DFT results

When TiPmSbO₆ (space group #163) is calculated with r2SCAN shifted to the HSE06 gap, the RI at 589 nm (polarization ⊥ c) is 2.07 and the refractive index nc at 589 nm is 1.98.
When C₁₇H₁₈BrO₂P (space group #2) is calculated with r2SCAN+rVV10 shifted to the HSE06 gap, the RI at 589 nm (vibration direction 21° from a) is 1.74, the n(589 nm, E nearly ⊥ ac) is 1.81 and the refractive index n for 589 nm light polarised at 20° to the c axis is 1.89.
When BaTeF₆ (space group #14) is calculated with r2SCAN shifted to the HSE06 gap, the refractive index n for 589 nm light polarised at 34° to the c axis is 1.60, the real part of the refractive index for E ∥ b at 589 nm is 1.64 and the RI at 589 nm (vibration direction 46° from a) is 1.65.
We ran r2SCAN+rVV10 shifted to the HSE06 gap on MgLa₂Te₄ (space group #122) and found that its RI at 589 nm (polarization ⊥ c) is 3.91 and its refractive index nc at 589 nm is 3.84.
When FeZnRb₄Cs₂O₅ (space group #8) is calculated with r2SCAN+U shifted to the HSE06 gap, the refractive index n for 589 nm light polarised at 34° to the c axis is 1.89, the real part of the refractive index for E ∥ b at 589 nm is 1.89 and the RI at 589 nm (vibration direction 36° from a) is 1.92.
We ran r2SCAN+rVV10 shifted to the HSE06 gap on C12H14CdI2N2 (space group C2/c) and found that its refractive index n for 589 nm light polarised at 29° to the c axis is 1.81, its real part of the refractive index for E ∥ b at 589 nm is 1.88 and its RI at 589 nm (vibration direction 55° from a) is 1.99.
We ran r2SCAN+U shifted to the HSE06 gap on CrScK₂O₄ (space group #10) and found that its RI (λ = 589 nm, ⊥ ab plane) is 1.86, its index of refraction along a at a wavelength of 589 nm is 1.96 and its real part of the refractive index for E ∥ b at 589 nm is 1.97.
We ran r2SCAN shifted to the HSE06 gap on Hf₃Lu₄O₁₂ (space group #2) and found that its refractive index n for 589 nm light polarised at 45° to the c axis is 2.00, its index of refraction at 589 nm along a principal axis tilted 43° from b is 2.02 and its index of refraction at 589 nm along a principal axis tilted 47° from b is 2.04.
When KZn₄B₃O₉ (space group #13) is calculated with r2SCAN shifted to the HSE06 gap, the refractive index n for 589 nm light polarised at 40° to the c axis is 1.60, the real part of the refractive index for E ∥ b at 589 nm is 1.66 and the RI at 589 nm (vibration direction 43° from a) is 1.67.
When AcBi2O4At (space group P4/mmm) is calculated with r2SCAN shifted to the HSE06 gap, the RI at 589 nm (polarization ⊥ c) is 2.78 and the refractive index nc at 589 nm is 2.58.
We ran r2SCAN+rVV10 shifted to the HSE06 gap on PbCl2-type EuCl₂ and found that its index of refraction along a at a wavelength of 589 nm is 1.89, its real part of the refractive index for E ∥ b at 589 nm is 1.90 and its refractive index nc at 589 nm is 1.90.
We ran r2SCAN+U shifted to the HSE06 gap on Mo₂VTiO₆ (space group #146) and found that its RI at 589 nm (polarization ⊥ c) is 3.41 and its refractive index nc at 589 nm is 3.36.